Simulation summary

## Pb2Cd2SeTe3 (space group Pm, #6)
r²SCAN results
mean distance from Pb to its 3 nearest neighbours: 3.059 Å

## Pb2CdO2Cl2 (space group C2/m)
r2SCAN+rVV10 results
mean distance from Pb to its 3 nearest neighbours: 2.323 Å

## BaPbTi3O8 (space group Cm, #8)
HSE06 results
mean distance from Pb to its 3 nearest neighbours: 2.252 Å
mean distance from Ba to its 3 nearest neighbours: 2.587 Å

## Pb3O4 (space group P21/c, #14)
r2SCAN+rVV10 results
mean distance from Pb to its 3 nearest neighbours: 2.192 Å